Calculated properties

According to r²SCAN, chalcopyrite BeGeN2 has a volume of 9 Å³/atom.

At the r²SCAN level, Sr2Zn2SiN4 (Ccce) shows a volume of 13 Å³/atom.

At the r²SCAN level, Cr6B (P42/nmc) shows a volume of 12 Å³/atom.

According to r2SCAN+rVV10, Sc2WTe5 (P312) has a volume of 29 Å³/atom.

At the r2SCAN+rVV10 level, Si3PS (C2/m) shows a volume of 21 Å³/atom.

At the r2SCAN+rVV10 level, AgAu2BiO (P21/c) shows a volume of 18 Å³/atom.

According to r²SCAN, ZrTiO4 (P2/c) has a volume of 11 Å³/atom.

According to r²SCAN, Ti6GaGe (Fm-3m) has a volume of 16 Å³/atom.

According to r²SCAN, CuMg2InSe4 (I-42m) has a volume of 25 Å³/atom.

At the r²SCAN level, GaNb3N6 (Amm2) shows a volume of 13 Å³/atom.

According to r2SCAN+rVV10, As2TeS2 (P-1) has a volume of 29 Å³/atom.

At the r²SCAN level, Mn2Co4GeP (P4/mmm) shows a volume of 11 Å³/atom.

At the r²SCAN level, ZrSi4 (Cmcm) shows a volume of 18 Å³/atom.

According to r2SCAN+rVV10, BiSnF5 (C2) has a volume of 15 Å³/atom.

According to r2SCAN+rVV10, ScInSb2 (P63/mmc) has a volume of 27 Å³/atom.

At the r²SCAN level, Ba2SrGe2 (Pm) shows a volume of 35 Å³/atom.

At the r²SCAN level, BaAlSn3 (C2/m) shows a volume of 31 Å³/atom.

According to r²SCAN, BaCdPF (R-3m) has a volume of 24 Å³/atom.

At the r²SCAN level, Mg3Sc2N4 (P63/mmc) shows a volume of 12 Å³/atom.

According to GGA-PBEsol, Zr2Mn3Ga (P63/mmc) has a volume of 14 Å³/atom.

At the r²SCAN level, InGa3N4 (Cm) shows a volume of 12 Å³/atom.

According to r2SCAN+rVV10, Lu2HgSiO6 (P21/c) has a volume of 13 Å³/atom.

At the r²SCAN level, Zr4C3 (C2/m) shows a volume of 15 Å³/atom.

At the r²SCAN level, Sr9Ni3O14 (Pmmm) shows a volume of 14 Å³/atom.